Simulation summary

At the r²SCAN level, In$_2$Zr$_6$C (Fm-3m) shows a formation energy from the elements of -0.44 eV per atom.

According to r2SCAN+rVV10, the (101) surface of CsCaYTe3 (P21/m) has an ionisation potential from a semi-local functional of 4.49 eV and an electron affinity χ from a semilocal functional of 2.89 eV.

At the r²SCAN level, IrRu$_2$TaTiGeSi (Cc) shows a volume per atom of 15.3 Å³/atom.

According to r2SCAN+U, Ga$_2$Fe$_2$Sr$_5$BaO$_{12}$ (Amm2) has a volume per atom of 14.1 Å³/atom.